DFT results

PBEsol gives Zr$_{5}$Sn$_{3}$O in P6$_{3}$/mcm a K$_{0}$ of 133 GPa.
r2SCAN gives CdInAlTe$_{4}$ in I$\bar{4}$ a K$_{0}$ of 28 GPa.
r2SCAN predicts that full-Heusler Co$_{2}$MnGe has a K$_{0}$ of 213 GPa.
r2SCAN predicts that wolframite-type MnMoO$_{4}$ has a K$_{0}$ of 130 GPa.
r2SCAN+rVV10 gives HfMoSb$_{4}$ in Cm a K$_{0}$ of 101 GPa.
r2SCAN predicts that Pm3Nb2N6 in I4/mmm has a K$_{0}$ of 177 GPa.
r2SCAN predicts that Ta$_{3}$Mn$_{7}$FeAl in P3m1 has a K$_{0}$ of 133 GPa.
r2SCAN+rVV10 predicts that LaPd$_{5}$Sb in P4/mmm has a K$_{0}$ of 129 GPa.
r2SCAN predicts that Sc3Ni2Zn3 in P-62m has a K$_{0}$ of 95 GPa.
r2SCAN predicts that Y(NO$_{3}$)$_{3}$ in R3 has a K$_{0}$ of 16 GPa.
r2SCAN gives MnCuGa in P6$_{3}$/mmc a K$_{0}$ of 113 GPa.
r2SCAN+rVV10 gives Na2GeS3 in P21/c a K$_{0}$ of 23 GPa.
r2SCAN predicts that Y$_{3}$Ir$_{7}$B$_{2}$ in R$\bar{3}$m has a K$_{0}$ of 226 GPa.
r2SCAN gives Zr2Nb2C3 in C2/m a K$_{0}$ of 206 GPa.
r2SCAN gives ErNbSi in I4/mmm a K$_{0}$ of 112 GPa.
r2SCAN predicts that MnFeGa in P6$_{3}$/mmc has a K$_{0}$ of 147 GPa.